Simulation summary

* zinc-blende boron phosphide, point defect Zr$_\text{B}$, charge state +1, Zr relaxed off-center: PBEsol (remark: from a small supercell, whose images affect the defect strongly) distance from Zr to P (the 3 nearest P among the neighbors of Zr and of its starting site) 2.33 Å, stretching force constant between Zr and P (the 3 nearest P among the neighbors of Zr and of its starting site) 16.6 eV/Å², distance from Zr to B (the 3 nearest B among the neighbors of Zr and of its starting site) 2.55 Å, stretching force constant between Zr and B (the 3 nearest B among the neighbors of Zr and of its starting site) 3.1 eV/Å², distance from Zr to P (the 4th nearest P among the neighbors of Zr and of its starting site) 2.73 Å, stretching force constant between Zr and P (the 4th nearest P among the neighbors of Zr and of its starting site) 4.2 eV/Å²
* gallium phosphide, point defect Zr$_\text{Ga}$, charge state +1: PBEsol (remark: from a small supercell, whose images affect the defect strongly) distance from Zr to P (the 4 nearest P) 2.50 Å, stretching force constant between Zr and P (the 4 nearest P) 9.0 eV/Å²